| Crystal | Space group | Case | Theory | Remark | Result |
|---|---|---|---|---|---|
| β-Si3N4(0001) with respective NH2 and NH surface densities of 6.0 and 6.0 nm⁻² | - | reaction N-SiH2(NMe2)* + NH3 → N-SiH2(NH2)* + HNMe2 (co-reactant's ligand exchange; following N-H* + SiH2(NMe2)2 → N-SiH2(NMe2)* + HNMe2; the grafted Si is bonded to one NH of the surface), lateral cell size 1.50 nm² | r2SCAN+rVV10 | - | energy of the slab's highest occupied state with respect to vacuum prior to reaction -4.37 eV; lowest unoccupied orbital energy of the unreacted slab on the vacuum scale -0.58 eV; μ_z(TS) − μ_z(initial surface) per cell with z pointing out of the surface 0.16 e Å |
| cyclo[CH2CH2CH2CHCH]* on Al-terminated Ni2Al3(10-11) | - | - | detailed balance with unit sticking on r2SCAN+rVV10//rev-vdW-DF2 | the same calculation in rev-vdW-DF2 missed its lab check on binding energies | desorption rate constant at 200 °C, log10(k/s⁻¹) -0.2; desorption rate constant at 300 °C, log10(k/s⁻¹) 2.9; desorption rate constant at 400 °C, log10(k/s⁻¹) 5.1 |
| substitutional CH3 on the Te site in a freestanding 2H-MoTe2 monolayer | - | - | DFT-HSE06 | the same atoms are lower as another defect; may be a broken-symmetry spin state; such sites, shapes and spins missed their lab check | overall spin moment when the charge is -2 1 μ_B |
| SnO2 (amorphous) | - | one He atom, guest stationary in the most stable position of one cell, its centre 1.9 Å from the nearest atom of the empty glass, nearest guest–host pair He–O at 2.27 Å | r2SCAN+rVV10 | a learned potential made the glass | net charge on the He atom by Bader partitioning -0.03 e; maximum host-atom displacement 0.41 Å; strain energy E_strain of the host glass 0.14 eV |
| zinc-blende GaAs | F-43m | Te on As's site next to a vacancy of As, charge +2, atom: As with 4 Ga at 2.40 to 2.49 Å, 4.0 Å from the defect | PBEsol ΔSCF on r2SCAN geometries | such values missed their lab check; one k-point can split like atoms by about 0.3 eV | As 3d BE shift vs. pristine crystal 0.57 eV |
| β-gallium(III) oxide | C2/m, No. 12 | Ga_{i}-Mg_{Ga} associate, charge +1, spin 1/2, on the Ga site with 6 O at a mean 2.00 Å, about C1 symmetry, nucleus: O with 4 Ga at 1.90 to 2.11 Å, 1.91 Å from the atom with the most spin | r2SCAN on HSE06 geometries | this charge is never the stable one | e²qQ/h for ¹⁷O 1.84 MHz; spin density integrated over the atom's Voronoi cell 0.063 electrons |
| Si(100)-(2×1):Cl with one Cl per dimer atom | - | etch step (*Si)2(*SiCl)CCl + HCl(g) → (*Si)2CHCl + *SiCl2 (HCl breaking the C-Si dimer bond; C in place of the reacting Si atom), 1.18 nm² slab model | transition-state theory on RPBE//r2SCAN+rVV10 | r2SCAN+rVV10 missed its lab check on barriers; a lower path may exist | log10 of the rate of passage through the TS in s⁻¹ per free site from the gas-phase reactant at 1 Torr and 25 °C -36.3; log10 of the rate of passage through the TS in s⁻¹ per free site from the gas-phase reactant at 1 Torr and 250 °C -19.3; log10 of the rate of passage through the TS in s⁻¹ per free site from the gas-phase reactant at 1 Torr and 600 °C -10.2 |
| CH3OH on the (0001) surface of ruthenium precovered with 2.0 CH2CHCHCH2 species per nm² | - | lateral cell area: 1.02 nm² | RPBE//rev-vdW-DF2 | the same calculation in rev-vdW-DF2 missed its lab check on clean surfaces; it binds differently on the clean surface | E_ads − E_ads(clean surface), positive if weaker 0.29 eV |
| bulk SrF2 | Fm-3m | etch reaction SrF2(s) + PMe3(g) → SrF2(PMe3)(g) | r2SCAN+rVV10 | - | overall reaction energy per removed atom 3.85 eV |
| 4H-SiC | P63mc | Al on Si's site next to Sc on Si's site, 4H polytype, charge -1, spin 1/2, on the hexagonal site of Si and the quasi-cubic site of Si, about Cs symmetry, nucleus: Si with 4 C at 1.85 to 1.91 Å, 3.36 Å from the atom with the most spin, mean of 2 alike | DFT-HSE06 | - | spin density integrated over the atom's Voronoi cell -0.001 electrons; p-projected spin magnetization within the atom's PAW sphere -0.001 electrons |
| amorphous In-Zn-O with In:Zn = 2:1 | - | O atom (neighbours In at 2.07 Å (which has 5 O), In at 2.13 Å (5 O), In at 2.17 Å (5 O), In at 2.42 Å (6 O); 3.99 Å from the defect) at an O vacancy (charge +2; the missing O was bonded to 2 In and 1 Zn; nearest metals Zn at 1.5 Å, In at 2.1 Å, Zn at 2.7 Å, In at 2.9 Å and Zn at 3.1 Å), 1 eV smearing, energy calibration from the experimental ZnO peak position | LAK with a full core hole on r2SCAN geometries | such values missed their lab check; a learned potential made the glass | rising-edge energy at 0.25 Mb in the O K-edge absorption spectrum 531.13 eV; center of mass of the O K-edge XAS spectrum between 528 and 548 eV 538.38 eV; energy position of peak 1 of 3 in the O K-edge X-ray absorption near-edge structure 532.3 eV; energy of the 2nd of 3 peaks in the O K-edge XANES 537.0 eV; O K-edge XAS peak energy E_peak (3rd of 3) 545.9 eV |
| α-cristobalite SiO2(101) surface with 4.9 single silanol groups per nm² | - | band of the antisymmetric Hf-Cl stretch of Cl bonded to Hf (one mode per cell) at the reacting site before the step O-HfCl3* + tBuOH → O-HfCl2(OtBu)* + HCl (earlier: HfCl4 binds at O-H and loses Cl as HCl), A_cell = 1.6 nm² | r2SCAN+rVV10 | not checked against measurements; less sure, as it couples to atoms that were held | I_IR per cell (E ⊥ surface) 5.1 km/mol |
| gas-phase ligand-exchange reaction Al(CH3)2Cl + SiH(CH3)3 → AlH(CH3)2 + SiCl(CH3)3 | - | - | PBE0-D3(BJ)//ωB97X-D3(BJ) | not checked against measurements; the saddle lies below the separated products | enthalpy of activation at 298 K (singlet pathway, from separated reactants) 55.0 kJ mol⁻¹ |
| near-interface Ge dangling bond with three Ge back-bonds at Al2O3/Ge(001) | - | 0.7 Å into the Ge from interface 1, the upper (001) face of Ge against Al2O3, total charge 0, reaction: Ge-H + H2O → Ge-OH + H2 | HISS | one path at one site in one model; an end point may not be fully relaxed; not checked against measurements | final-state energy minus the summed energies of the separate neutral passivated site and gas-phase H2O molecule 0.69 eV |
| the gas-phase ligand exchange Ti(CH3)2Cl2 + Al(CH3)3 → Ti(CH3)3Cl + Al(CH3)2Cl | - | - | PBE0-D3(BJ)//ωB97X-D3(BJ) | not checked against measurements; a lower saddle may exist | ΔH_TS (298 K, singlet, step 1 of 2, vs. separated reactants) -28.9 kJ mol⁻¹ |
| InGaZnO4 (amorphous) | - | reaction Zn-O + H2S → Zn-SH + H-O of one molecule with one Zn-O bond, at one 1.97 Å bond picked for a low transition state and for a low product, with the attacked Zn bonded to 4 O, and the leaving O to 2 Zn and 2 In at angles of 84°, 113° and 166° to the bond | rev-vdW-DF2 on r2SCAN+rVV10 geometries | barely checked against measurements; a learned potential made the glass; other bonds change too; probably about 0.2 eV too low, to judge by coupled cluster on molecules; the search is unsure in glasses with a metal; includes the molecule's move from another atom, where it may react more easily; the attacked bond doesn't fully break | E_TS − E(lowest state of the molecule beside the bond) 0.17 eV |
| CuCl(110) | - | reaction Cu* + Cl* + iPrOH(g) → Cu vacancy + Cu(OiPr)(g) + HCl(g) at a top Cu atom (originally bonded to 3 Cl), 1.60 nm² cell | r2SCAN+rVV10 | this method missed its lab check on which materials etch; the whole slab distorted, so it may not be the real surface | overall reaction energy per removed atom 4.28 eV |
| slab model of the tetragonal Hf0.5Zr0.5O2 (001) surface (P42/nmc, free-standing, 6 cation layers) | - | 2 O replaced (2 F for each) per 26 Å² surface cell per side, layer-by-layer Hf/Zr ordering, indices of the 3.6 × 3.6 × 5.2 Å bulk cell | one-shot HSE06 on r2SCAN+rVV10 orbitals and geometries | not checked against measurements; the bare film is only metastable; it may have no barrier to the lower form; only metastable | E(products) − E(reactants) per O replaced by 2 F when the clean slab reacts with HF and liberates H2O -1.703 eV; change in ionization potential relative to the bare film (from the bulk VBM, averaged over both surfaces) 0.50 eV |
| o-hafnia | Pca2_1, No. 29 | O_{i} center, spin magnetic moments of 0 and 1 μB in charge states 0 and -1, respectively | DFT-HSE06 | a lower electronic state was found; one charge is never the lowest (negative U); such energies were too low in their lab check | vertical photoionisation energy for electron release from charge state -1 6.06 eV |
| dissociation of Ni(CH3N(CH2)CH2CH2N(CH3)CH3)* into Ni* and CH3N(CH2)CH2CH2N(CH3)CH3* on Al-terminated NiAl(100) | - | - | harmonic transition-state theory on RPBE//rev-vdW-DF2 | the barrier may be far too high, as the top wasn't joined to the reactant; no saddle, as the path falls straight to the products | log10 k_fwd (s⁻¹) at 200 °C 6.5; log10 k_fwd (s⁻¹) at 300 °C 7.7; log10 k_fwd (s⁻¹) at 400 °C 8.5; lg(k_rev/s⁻¹) at 300 °C, site-normalised, unit coverages 10.3 |
| amorphous In-Ga-Zn oxide (In:Ga:Zn = 3:1:1) | - | O atom (bonded to 2 In and 1 Ga at 1.85 to 2.12 Å), defect-free, quenched sample 7 | r2SCAN with semicore states | such values missed their lab check; a learned potential made the glass | C_Q(¹⁷O) 4.22 MHz |
| single Ca adatom on a free-standing pristine 1H-MoSe2 monolayer | - | - | HSE06+rVV10 on r2SCAN+rVV10 geometries | the same calculation in r2SCAN+rVV10 missed its lab check | E_b at the lowest-energy site, relative to the free atom (positive = bound) 1.22 eV; relative energy of the permeation transition state (reference: isolated atom) 2.44 eV |
| Re_Ta substitutional defect in amorphous TaB2 | - | average over sites | PBEsol on r2SCAN geometries | not checked against measurements; a learned potential made the glass; sites were chosen for an easy hop of the host's atom | binding energy of the solute–V_Ta pair at neighbouring sites (positive = bound) 0.00 eV; energy barrier for hopping into an adjacent Ta vacancy 1.63 eV; vacancy-mechanism activation energy referenced to Ta self-diffusion, ΔE_m − E_b with E_b positive for attraction -0.34 eV |
| Ta substituting for Al at the Σ5 (310)[001] symmetric tilt grain boundary in θ-CuAl2 | - | areal solute density 2.2 atoms/nm² | r2SCAN + Landauer transport | this method missed its lab check on pure metals' clean boundaries; may include another fault beside the boundary; may not be converged | RA_doped − RA_clean 0.383 fΩ m²; RA product 0.885 fΩ m²; mean reflection coefficient for electrons 45.0 %; Landauer–Büttiker conductance per unit area 0.5084 ×10¹⁵ S/m² |